Calculated properties

gas-phase MoOF4···Si(NH2)4 reactant complex leading to MoO(NHSi(NH2)3)F3 + HF, singlet; second reactant: a molecular model of an amino group; surface modeled: silicon nitride | ωB97X-D3(BJ) | Mo-F distance (bond that the reaction breaks): 1.85 Å | Mo-F Mayer bond order (bond that the reaction breaks): 0.90 | H-N distance (bond that the reaction breaks): 1.02 Å | H-N Mayer bond order (bond that the reaction breaks): 0.92 | Mo-N distance (bond that the reaction forms): 2.40 Å | Mo-N Mayer bond order (bond that the reaction forms): 0.42
gas-phase abstraction from MoO2F2 by atomic hydrogen to form MoO2F and HF | ωB97X-D3(BJ) | Mo-F distance (reacting bond in the first reactant): 1.84 Å | Mo-F Mayer bond order (reacting bond in the first reactant): 0.82 | Hirshfeld charge on the Mo in the first reactant: 1.10 e
the gas-phase protolysis MoO2F2 + HCl → MoO2ClF + HF | ωB97X-D3(BJ) | Mo-F distance (reacting bond in the first reactant): 1.84 Å | Mo-F Mayer bond order (reacting bond in the first reactant): 0.82 | Hirshfeld charge on the Mo in the first reactant: 1.10 e | H-Cl distance (reacting bond in the second reactant): 1.28 Å | H-Cl Mayer bond order (reacting bond in the second reactant): 0.99
prereaction complex for MoF6(g) + Si(NH2)4(g) → Mo(NH2)F5(g) + SiF(NH2)3(g), singlet; second reactant: a molecular model of an amino group; surface modeled: silicon nitride | ωB97X-D3(BJ) | Mo-F distance (bond that the reaction breaks): 1.87 Å | Mo-F Mayer bond order (bond that the reaction breaks): 0.89 | Si-N distance (bond that the reaction breaks): 1.82 Å | Si-N Mayer bond order (bond that the reaction breaks): 0.85 | Mo-N distance (bond that the reaction forms): 2.24 Å | Mo-N Mayer bond order (bond that the reaction forms): 0.65
the product complex of the gas-phase ligand exchange MoOF4 + Al(CH3)3 → MoO(CH3)F3 + Al(CH3)2F, singlet | ωB97X-V | Mo-F distance (bond that the reaction breaks): 2.22 Å | Mo-F Mayer bond order (bond that the reaction breaks): 0.33 | Al-C distance (bond that the reaction breaks): 3.42 Å | Al-C Mayer bond order (bond that the reaction breaks): 0.00 | Mo-C distance (bond that the reaction forms): 2.11 Å | Mo-C Mayer bond order (bond that the reaction forms): 1.16
MoOF4 + SiH3 → MoOF3 + SiH3F (abstraction, gas phase) | ωB97X-D3(BJ) | Mo-F distance (reacting bond in the first reactant): 1.84 Å | Mo-F Mayer bond order (reacting bond in the first reactant): 0.90 | Hirshfeld charge on the Mo in the first reactant: 1.13 e
insertion MoOF4(g) + SiCl2(g) → MoO(SiCl2F)F3(g) | ωB97X-D3(BJ) | Mo-F distance (broken bond, in the product): 3.47 Å | Mo-F Mayer bond order (broken bond, in the product): 0.00 | Mo-Si distance (new bond in the product): 2.53 Å | Mo-Si Mayer bond order (new bond in the product): 0.88 | Si-F distance (new bond in the product): 1.58 Å | Si-F Mayer bond order (new bond in the product): 1.19
reactant complex (RC) for the ligand-exchange reaction MoF6 + AlH3 → MoHF5 + AlH2F in the gas phase, S = 0 | ωB97X-D3(BJ) | Mo-F distance (bond that the reaction breaks): 1.88 Å | Mo-F Mayer bond order (bond that the reaction breaks): 0.68 | Al-H distance (bond that the reaction breaks): 1.59 Å | Al-H Mayer bond order (bond that the reaction breaks): 0.95 | Mo-H distance (bond that the reaction forms): 3.72 Å | Mo-H Mayer bond order (bond that the reaction forms): 0.00
reaction of MoO2F2 with N2H4 to form MoO2(NH2NH)F and HF in the gas phase | ωB97X-D3(BJ) | Mo-F distance (reacting bond in the first reactant): 1.84 Å | Mo-F Mayer bond order (reacting bond in the first reactant): 0.82 | Hirshfeld charge on the Mo in the first reactant: 1.10 e | H-N distance (reacting bond in the second reactant): 1.02 Å | H-N Mayer bond order (reacting bond in the second reactant): 0.99
gaseous MoF⁻, quintet, anion of: molybdenum monofluoride | ωB97X-D3(BJ) (remark: a ground state's spin is unsure) | Mo-F distance: 1.946 Å
the gas-phase insertion MoOF4 + SiH2 → MoO(SiH2F)F3 | ωB97X-D3(BJ) | Mo-F distance (broken bond, in the product): 3.48 Å | Mo-F Mayer bond order (broken bond, in the product): 0.00 | Mo-Si distance (new bond in the product): 2.53 Å | Mo-Si Mayer bond order (new bond in the product): 0.90 | Si-F distance (new bond in the product): 1.60 Å | Si-F Mayer bond order (new bond in the product): 1.10
the gas-phase insertion MoOF4 + SiF2 → MoO(SiF3)F3 | ωB97X-D3(BJ) | Mo-F distance (reacting bond in the first reactant): 1.84 Å | Mo-F Mayer bond order (reacting bond in the first reactant): 0.90 | Hirshfeld charge on the Mo in the first reactant: 1.13 e
product-side complex on the gas-phase ligand-exchange pathway from MoF6 + Zn(C2H5)2 to Mo(C2H5)F5 + Zn(C2H5)F, S = 0 | ωB97X-D3(BJ) | Mo-F distance (bond that the reaction breaks): 2.05 Å | Mo-F Mayer bond order (bond that the reaction breaks): 0.50 | Zn-C distance (bond that the reaction breaks): 4.40 Å | Zn-C Mayer bond order (bond that the reaction breaks): 0.00 | Mo-C distance (bond that the reaction forms): 2.15 Å | Mo-C Mayer bond order (bond that the reaction forms): 1.05
gas-phase ligand-exchange reaction MoF6 + AlH3 → MoHF5 + AlH2F | ωB97X-D3(BJ) | Mo-F distance (reacting bond in the first reactant): 1.82 Å | Mo-F Mayer bond order (reacting bond in the first reactant): 0.97 | Hirshfeld charge on the Mo in the first reactant: 1.15 e | Al-H distance (reacting bond in the second reactant): 1.59 Å | Al-H Mayer bond order (reacting bond in the second reactant): 0.95 | Hirshfeld charge on the Al in the second reactant: 0.49 e
reactant complex (RC) for the ligand-exchange reaction MoO2F2 + Al(CH3)3 → MoO2(CH3)F + Al(CH3)2F in the gas phase, S = 0 | ωB97X-D3(BJ) | Mo-F distance (bond that the reaction breaks): 1.84 Å | Mo-F Mayer bond order (bond that the reaction breaks): 0.88 | Al-C distance (bond that the reaction breaks): 2.06 Å | Al-C Mayer bond order (bond that the reaction breaks): 0.66 | Mo-C distance (bond that the reaction forms): 2.57 Å | Mo-C Mayer bond order (bond that the reaction forms): 0.45
the product complex of the gas-phase ligand exchange MoOF4 + SiH2Cl2 → MoOClF3 + SiH2ClF, singlet | ωB97X-D3(BJ) | Mo-F distance (bond that the reaction breaks): 2.52 Å | Mo-F Mayer bond order (bond that the reaction breaks): 0.15 | Si-Cl distance (bond that the reaction breaks): 3.97 Å | Si-Cl Mayer bond order (bond that the reaction breaks): 0.00 | Mo-Cl distance (bond that the reaction forms): 2.27 Å | Mo-Cl Mayer bond order (bond that the reaction forms): 1.10
the gas-phase ligand exchange MoO2F2 + Al(CH3)2Cl → MoO2ClF + Al(CH3)2F | ωB97X-D3(BJ) | Mo-F distance (reacting bond in the first reactant): 1.84 Å | Mo-F Mayer bond order (reacting bond in the first reactant): 0.82 | Hirshfeld charge on the Mo in the first reactant: 1.10 e | Al-Cl distance (reacting bond in the second reactant): 2.11 Å | Al-Cl Mayer bond order (reacting bond in the second reactant): 1.14 | Hirshfeld charge on the Al in the second reactant: 0.58 e
ligand-transfer intermediate in the gas-phase reaction MoF6 + AlH(CH3)2 → MoHF5 + Al(CH3)2F, spin multiplicity 1, containing both the breaking and the forming bonds | ωB97X-D3(BJ) | Mo-F distance (bond that the reaction breaks): 2.19 Å | Mo-F Mayer bond order (bond that the reaction breaks): 0.34 | Al-H distance (bond that the reaction breaks): 1.88 Å | Al-H Mayer bond order (bond that the reaction breaks): 0.19 | Mo-H distance (bond that the reaction forms): 1.73 Å | Mo-H Mayer bond order (bond that the reaction forms): 0.74
the reactant complex of the gas-phase ligand exchange MoF5 + SiH2Cl2 → MoClF4 + SiH2ClF, doublet | ωB97X-D3(BJ) | Mo-F distance (bond that the reaction breaks): 1.90 Å | Mo-F Mayer bond order (bond that the reaction breaks): 0.78 | Si-Cl distance (bond that the reaction breaks): 2.11 Å | Si-Cl Mayer bond order (bond that the reaction breaks): 0.91 | Mo-Cl distance (bond that the reaction forms): 2.65 Å | Mo-Cl Mayer bond order (bond that the reaction forms): 0.43
gaseous MoF2Cl4⁺, doublet, cation of: tetrachlorodifluoromolybdenum | ωB97X-D3(BJ) | Mo-F distance (center to ligand): 1.801 Å | shortest Mo-Cl distance (center to ligand): 2.163 Å | longest Mo-Cl distance (center to ligand): 2.390 Å | smallest Cl-Mo-Cl angle: 63 degrees | largest Cl-Mo-Cl angle: 156 degrees | smallest Cl-Mo-F angle: 86 degrees
transition state of the gas-phase reaction MoOF4 + SiF(OH)(OSiH3)2 → MoO(OSiF(OSiH3)2)F3 + HF, singlet path; second reactant: a molecular model of a silanol beside a fluoride; surface modeled: silica | ωB97X-V | Mo-F distance (breaking bond): 2.17 Å | Mo-F Mayer bond order (breaking bond): 0.44 | H-O distance (breaking bond): 1.17 Å | H-O Mayer bond order (breaking bond): 0.49 | Mo-O distance (forming bond): 2.06 Å | Mo-O Mayer bond order (forming bond): 0.60
gaseous MoFCl⁻, sextet, anion of: chlorofluoromolybdenum | ωB97X-D3(BJ) | Mo-F distance: 2.032 Å | Mo-Cl distance: 2.457 Å | Cl-Mo-F angle: 180 degrees
product complex for the gas-phase protonolysis reaction MoOF4 + HI → MoOF3I + HF, S = 0 | ωB97X-D3(BJ) | Mo-F distance (bond that the reaction breaks): 2.53 Å | Mo-F Mayer bond order (bond that the reaction breaks): 0.19 | H-I distance (bond that the reaction breaks): 2.72 Å | H-I Mayer bond order (bond that the reaction breaks): 0.05 | Mo-I distance (bond that the reaction forms): 2.66 Å | Mo-I Mayer bond order (bond that the reaction forms): 1.09
gas-phase reaction MoF6 + Si(NH2)(OSiH3)3 → Mo(NH2)F5 + SiF(OSiH3)3, second reactant: a molecular model of an amino group on oxide; surface modeled: silicon oxynitride | ωB97X-D3(BJ) | Mo-F distance (reacting bond in the first reactant): 1.82 Å | Mo-F Mayer bond order (reacting bond in the first reactant): 0.97 | Hirshfeld charge on the Mo in the first reactant: 1.15 e | Si-N distance (reacting bond in the second reactant): 1.70 Å | Si-N Mayer bond order (reacting bond in the second reactant): 1.31 | Hirshfeld charge on the Si at the reaction site in the second reactant: 0.58 e